Calculated properties

We ran PBEsol on tetragonal ClFLi2(110) surface [No. 123] (11.8 Å film) and found that its surface energy γ is -0.08 J m⁻².
We ran vdW-DF on hcp Tc(10-10) surface [No. 194] (7.1 Å film) and found that its surface energy γ is 2.53 J m⁻².